Simulation summary

- Pb3SnS4 (space group P-1): GGA-PBEsol calculated gap between filled and empty levels 0.096 eV
- MgLa7 (space group Fm-3m), neutral La vacancy (next to 12 La), 32-atom cell: GGA-PBEsol density of states within about 0.4 eV of the Fermi level 1.339 states/eV per atom